DFT results

DFT-PBEsol gives a free-standing 1.4 nm thick (111) film of Co (cobalt metal) (space group Fm-3m) (at 300 K, for charge transport in the [1-21] direction in a slab of 7 atomic planes) (remark: not checked against measurements) a width-normalized ballistic conductance of 24.3 G₀/nm, a ballistic conductance per unit cross-sectional area of 1.34 ×10¹⁵ S/m², a ballistic conductance per unit area normalised by its bulk value of 0.801, a ratio of electrical conductivity to that of the bulk for a common constant relaxation time of 0.797 and a ratio of majority-spin to total ballistic conductance of 37 %.